| Crystal | Symmetry | Functional | Result |
|---|---|---|---|
| C14H14CdN4O4 | Iba2 | r2SCAN+rVV10 | 2p orbital population per N atom (occupied states) 3.7; centre of gravity of the occupied N 2p states with respect to the top of the valence band -6.03 eV; 1s orbital population per H atom (occupied states) 0.6; centre of gravity of the occupied H 1s states with respect to the top of the valence band -6.99 eV |
| Ti6InBi | Amm2, No. 38 | r²SCAN | 3d orbital population per Ti atom (occupied states) 3.0; normalized first moment of the occupied Ti 3d projected density of states about EF -1.21 eV; 5s orbital population per In atom (occupied states) 1.2; normalized first moment of the occupied In 5s projected density of states about EF -6.31 eV; 5p orbital population per In atom (occupied states) 2.9; normalized first moment of the occupied In 5p projected density of states about EF -2.35 eV |
| CrPd15In4 | P4/mmm, No. 123 | r²SCAN | 5p orbital population per In atom (occupied states) 1.9; normalized first moment of the occupied In 5p projected density of states about EF -3.65 eV |
| BaAg4Au8 | I4/mmm, No. 139 | r²SCAN | 5p orbital population per Ba atom (occupied states) 6.0; normalized first moment of the occupied Ba 5p projected density of states about EF -13.44 eV; 4d orbital population per Ag atom (occupied states) 9.9; normalized first moment of the occupied Ag 4d projected density of states about EF -4.75 eV; 5d orbital population per Au atom (occupied states) 9.8; normalized first moment of the occupied Au 5d projected density of states about EF -4.05 eV |
| Pu3Co | Cmcm, No. 63 | r²SCAN | 6d orbital population per Pu atom (occupied states) 2.3; normalized first moment of the occupied Pu 6d projected density of states about EF -1.91 eV; 5f orbital population per Pu atom (occupied states) 5.3; normalized first moment of the occupied Pu 5f projected density of states about EF -1.22 eV; 3d orbital population per Co atom (occupied states) 7.7; normalized first moment of the occupied Co 3d projected density of states about EF -2.39 eV |
| delta-WN | P-6m2, No. 187 | r²SCAN | 5d orbital population per W atom (occupied states) 4.3; normalized first moment of the occupied W 5d projected density of states about EF -5.04 eV; 2p orbital population per N atom (occupied states) 4.1; normalized first moment of the occupied N 2p projected density of states about EF -7.49 eV |
| PtInGe | C2/m, No. 12 | r²SCAN | 5d orbital population per Pt atom (occupied states) 8.9; normalized first moment of the occupied Pt 5d projected density of states about EF -3.97 eV; 5s orbital population per In atom (occupied states) 1.2; normalized first moment of the occupied In 5s projected density of states about EF -5.59 eV; 5p orbital population per In atom (occupied states) 1.9; normalized first moment of the occupied In 5p projected density of states about EF -3.99 eV |
| Cs2Cu3CoF12 | P1 | r2SCAN+U | 5p orbital population per Cs atom (occupied states) 6.0; centre of gravity of the occupied Cs 5p states with respect to the top of the valence band -5.96 eV; 3d orbital population per Cu atom (occupied states) 8.9; centre of gravity of the occupied Cu 3d states with respect to the top of the valence band -3.95 eV; 3d orbital population per Co atom (occupied states) 6.6; centre of gravity of the occupied Co 3d states with respect to the top of the valence band -5.51 eV |